formula & system & theory & remark & C_Q(⁷¹Ga) [MHz] & quadrupolar asymmetry \\
\hline
amorphous InGaZnO4 of low density (4.75 g/cm³) & Ga atom (bonded to 4 O at 1.81 to 1.95 Å) (the higher in coupling of 2 such), defect-free, quenched sample 4 & r²SCAN & such values missed their lab check; a learned potential made the glass & 24.1 & 0.80 \\